crystal; case; method; remark; shortest bond length Al-N [Å]; longest bond length Al-N [Å]; bond length Al-As (to the adsorbate) [Å]
clean (10-10) surface of AlN; "surface Al atom (bonded to 3 N, and to As of the adsorbate; level with the adsorbate-free surface's top heavy atom; one of 2 alike) beside reacted AsH3 (split into AsH2 (on Al) and H (on N)), at a coverage of 1.08/nm²"; r2SCAN+rVV10; other products may be lower; 1.80; 1.91; 2.59